HSE06//r²SCAN+rVV10 gives the removal of one surface atom as PO(g) on bare InP(110) following oxygen adsorption, 4.1 × 10¹⁴ cm⁻² O added (1.47 nm² slab cell) (remark: not checked against measurements; a rebuilt layer, which a real surface needn't reach; an upper bound) an energy cost of removal at the easiest site found, with any ligands abstracted from the surface of 4.86 eV.

RPBE on r²SCAN geometries predicts that vacancy-assisted Ir migration in Ni₂Al₃ [P-3m1, trigonal] (occupying the Al lattice site, associated with a missing Al atom) (remark: not checked against measurements; the host rearranges differently round the pair and the lone vacancy; in the lowest pair an atom of Ni has filled the Al vacancy and left its own site empty) has an E_b(solute–vacancy), with E_b > 0 for attraction of 0.40 eV.

LAK ΔSCF on r²SCAN geometries gives a Ga atom (neighbours O at 1.82, 1.85, 1.85 and 1.95 Å; nearest metal In at 3.05 Å) in amorphous In-Ga-Zn oxide (In:Ga:Zn = 1:3:6) (defect-free, quenched sample 8) (remark: not checked against measurements; a learned potential made the glass) a Ga 2p XPS binding energy shift vs. the mean over Ga atoms in the defect-free film of 0.18 eV.

r²SCAN predicts that interstitial H in amorphous In-Sn oxide (In:Sn = 5:1) (mean over sites, Fermi level at the conduction band minimum, against ½H2) (remark: a learned potential made the glass; not checked against measurements; some of its traps are shallow in r2SCAN, and may ionise in a larger cell) has a formation energy at charge -1 of 1.26 eV.

r²SCAN predicts that a Ga atom (bonded to 5 O; 3.88 Å from the defect) at an O vacancy (charge +2; the missing O was bonded to 4 In; nearest metals In at 2.2 Å, In at 2.4 Å, In at 2.6 Å, In at 2.7 Å and In at 3.5 Å) in amorphous In-Ga mixed oxide with a molar In-to-Ga ratio of 2:1 (remark: such values missed their lab check; a learned potential made the glass) has a quadrupole interaction constant C_Q of the ⁷¹Ga nucleus of 6.4 MHz and a quadrupolar asymmetry parameter η_Q of 0.34.

r²SCAN predicts that ZrN [Fm-3m] (in compression along [111], other stresses relaxed) has a strain energy at 0.8% compressive strain of 0.8 meV/atom, a strain energy at 2% compressive strain of 5.0 meV/atom, a strain energy at 4% compressive strain of 20.2 meV/atom, a strain energy at 6% compressive strain of 46.7 meV/atom, a strain energy at 8% compressive strain of 85.0 meV/atom and a strain energy at 10% compressive strain of 135.1 meV/atom.

PBEsol (partly with r²SCAN force constants) + T-matrix gives a Sc atom occupying an In lattice site in ZnInGaO₄ [R3m, rhombohedral] (ordered structure, neutral charge state) (remark: not checked against measurements; the real, disordered material conducts heat much less well) a lowest phonon resonance frequency (sharp or broad resonance) in the scattering phase shifts of 2.9 THz.

r²SCAN on HSE06 geometries gives a pair made of an Al atom occupying a Ti lattice site and a F atom occupying an O lattice site in rutile (TiO₂) (charge +1, spin 1/2, about C1 symmetry, nucleus: Al with 5 O at 1.85 to 1.94 Å and 1 F at 1.92 Å, part of the defect, 1.94 Å from the atom with the most spin) a spin density integrated over the atom's Voronoi cell of -0.007 electrons.

rev-vdW-DF2 gives MoCl₄* + Si* → MoCl₃* + SiCl* at the Si-terminated (112) facet of tetragonal MoSi₂ with 16.9 Si per nm² already preadsorbed (slab cell with a surface area of 1.24 nm²) (remark: this method missed its lab check on clean surfaces' barriers; the layer has a lower arrangement that the search missed; the surface itself rearranges; the layer rearranges into a lower form than its reference; the clean surface's value is doubtful) a transition-state destabilization relative to the clean surface, both energies referenced to the gas (positive = less stable) of -0.20 eV.

r²SCAN with semicore states predicts that an O atom (bonded to 2 In and 1 Ga at 1.94 to 2.12 Å) in amorphous In-Ga-Zn-O (In:Ga:Zn = 1:4:1) (sample 5, generated by quenching, no defect introduced) (remark: such values missed their lab check; a learned potential made the glass) has a ¹⁷O quadrupolar coupling constant C_Q of 3.72 MHz.

r²SCAN molecular dynamics predicts that a lattice N atom given an initial recoil energy in Si₂N₂O (Si2N2O-type structure (a > b > c), 3 Si neighbours, 200 atoms, 0 K, knock-on launched ≈3° from [100], 59° off the nearest bonded-neighbour direction, 1.1 Å impact parameter with the O atom 2.5 Å ahead) (remark: this method missed its lab check in oxides; from the kinematics of one head-on collision with a free atom) has a threshold Xe ion energy for any lasting displacement damage of 51.7 eV and a knock-on threshold E_th (incident electron energy, any stable defect) of 104 keV.

a mean-field microkinetic model on optB88-vdW//rev-vdW-DF2 (worse than guessing on published processes) predicts that thermal atomic layer deposition of IrSi from iridium acetylacetonate, Ir(acac)3, and then SiH₂Cl₂ on the Si-terminated IrSi(011) surface (lattice parameters b < a < c) (doses: 10 Pa for 2 s then 100 Pa for 10 s, with 5 s purges, acac: acetylacetonate) (remark: this model missed its lab check; growth from the precursor alone may be false; the model has no sink for the precursor's carbon, so any that stays limits growth; some by-products' volatility is assumed; no growth of IrSi, with solid SiO2 favoured; that may be false, as this functional puts deposition too far uphill) has a net Si growth per cycle at 200 °C of 0.0050 atoms/nm².